First-principles data

GGA-PBEsol predicts that intermetallic Pt₂GaBi (space group Pmmn, #59) has a N(E) within ~0.2 eV of EF of 0.403 states/eV per atom.
r2SCAN meta-GGA predicts that Co2PdNi2 (space group R-3m) (at 5 GPa) has a N(E) within ~0.2 eV of EF of 1.065 states/eV per atom, a spin polarization near the Fermi level of -73.87 % and a maximum atom-resolved spin moment of 1.987 Bohr magnetons.
r2SCAN meta-GGA predicts that In₄P₃As (space group R3̄m, #166) (under biaxial strain of -1.6% in the (101̄0) plane) has a N(E) within ~0.2 eV of EF of 0.447 states/eV per atom.
rSCAN gives HfTiB2 (space group Pmc21) (+2% uniaxial strain along [100], other dimensions held) a N(E) within ~0.2 eV of EF of 0.450 states/eV per atom.